Simulation summary

- chalcopyrite CuGaS2 (space group I-42d), neutral Cu vacancy: r2SCAN+rVV10 with the RPA's correction formation energy of a neutral Cu vacancy including the random phase approximation correction 0.85 eV